Calculated properties

rutile GeO2 (P42/mnm), vanadium (V, which isn't a vacancy) on Ge's site, charge 0, spin 1/2, about D2h symmetry, nucleus: Ge with 6 O at 1.87 to 1.91 Å, 3.44 Å from the atom with the most spin, mean of 4 alike by HSE (remark: the isotropic part lacks core polarization) → ⁷³Ge isotropic HF parameter a -0.74 MHz, ⁷³Ge axial hyperfine parameter b (defined by A∥ = a + 2b) -0.06 MHz
Ge (germanium), substitutional Mn, at the measured lattice, charge -1, spin 2, about Cs symmetry, nucleus: Ge with 4 Ge at 2.42 to 2.46 Å, 4.06 Å from the atom with the most spin, mean of 2 alike by PBEsol on HSE06 geometries (remark: the isotropic part lacks core polarization) → ⁷³Ge isotropic HF parameter a -3.67 MHz, ⁷³Ge axial hyperfine parameter b (defined by A∥ = a + 2b) -0.27 MHz
beta-trisilicon tetranitride (P6_3/m), Ge incorporated on the Si sublattice neighboring Mg incorporated on the Si sublattice, charge -1, spin 1/2, about Cs symmetry, nucleus: Ge with 4 N at 1.81 to 1.82 Å, part of the defect, 1.82 Å from the atom with the most spin by HSE (remark: the isotropic part lacks core polarization) → ⁷³Ge isotropic HF parameter a 15.4 MHz, ⁷³Ge axial hyperfine parameter b (defined by A∥ = a + 2b) 0.52 MHz
zinc-blende Si0.5Ge0.5, vanadium interstitial, an ordered alloy, charge +1, spin 2, about Td symmetry, nucleus: Ge with 4 Si at 2.38 to 2.40 Å, 4.89 Å from the atom with the most spin, mean of 4 alike by r2SCAN on HSE06 geometries (remark: the ground state is unsure; a mean over unlike nuclei or directions; the isotropic part lacks core polarization) → ⁷³Ge isotropic HF parameter a -3.36 MHz, ⁷³Ge axial hyperfine parameter b (defined by A∥ = a + 2b) -0.14 MHz
C-type yttrium(III) oxide, Ge incorporated on the Y sublattice neighboring an O monovacancy, charge -2, spin 1/2, on the Y site with 6 O at a mean 2.28 Å, about C1 symmetry, nucleus: Ge with 1 O at 1.93 Å and 1 Y at 2.94 Å, part of the defect and with the most spin by HSE (remark: the isotropic part lacks core polarization) → ⁷³Ge isotropic HF parameter a -90.2 MHz, ⁷³Ge axial hyperfine parameter b (defined by A∥ = a + 2b) -29.8 MHz
4H-SiC (P63mc), Ge on Si's site next to vanadium (V, which isn't a vacancy) on Si's site, 4H polytype, charge 0, spin 1/2, on the hexagonal site of Si and the quasi-cubic site of Si, about Cs symmetry, nucleus: Ge with 4 C at 1.95 to 1.97 Å, part of the defect, 3.14 Å from the atom with the most spin by PBEsol on HSE06 geometries (remark: the isotropic part lacks core polarization) → ⁷³Ge isotropic HF parameter a -0.47 MHz, ⁷³Ge axial hyperfine parameter b (defined by A∥ = a + 2b) 0.19 MHz
C (carbon) (Fd-3m), substitutional Ge neighboring substitutional O, charge +1, spin 1/2, about Cs symmetry, nucleus: Ge with 1 O at 1.77 Å and 3 C at 1.77 to 1.78 Å, part of the defect, 2.73 Å from the atom with the most spin by DD-PBE0 on HSE06 geometries (remark: the isotropic part lacks core polarization) → ⁷³Ge isotropic HF parameter a 1.13 MHz, ⁷³Ge axial hyperfine parameter b (defined by A∥ = a + 2b) -0.35 MHz
alpha-Al2O3 (R-3c), Ge on Al's site next to Zn on Al's site, charge -1, spin 1/2, about C3 symmetry, nucleus: Ge with 6 O at 1.99 to 2.07 Å, part of the defect and with the most spin by PBEsol on HSE06 geometries (remark: this charge is never the stable one; the isotropic part lacks core polarization) → ⁷³Ge isotropic HF parameter a -1424 MHz, ⁷³Ge axial hyperfine parameter b (defined by A∥ = a + 2b) -2.37 MHz
β-gallia (C2/m), Ge incorporated on the Ga sublattice neighboring Mg incorporated on the Ga sublattice, charge +1, spin 1/2, on the Ga site with 4 O at a mean 1.84 Å and the Ga site with 6 O at a mean 2.00 Å, about C1 symmetry, nucleus: Ge with 4 O at 1.73 to 1.77 Å, part of the defect, 3.71 Å from the atom with the most spin by HSE (remark: the isotropic part lacks core polarization) → ⁷³Ge isotropic HF parameter a 0.26 MHz, ⁷³Ge axial hyperfine parameter b (defined by A∥ = a + 2b) -0.05 MHz
Si (elemental silicon), substitutional Ge neighboring a Cu interstitial, charge 0, spin 1/2, about C2v symmetry, nucleus: Ge with 4 Si at 2.39 to 2.44 Å and 1 Cu at 2.79 Å, part of the defect, 2.79 Å from the atom with the most spin by r2SCAN on HSE06 geometries (remark: probably depends on the cell's size; the isotropic part lacks core polarization) → ⁷³Ge isotropic HF parameter a -17.2 MHz, ⁷³Ge axial hyperfine parameter b (defined by A∥ = a + 2b) -0.12 MHz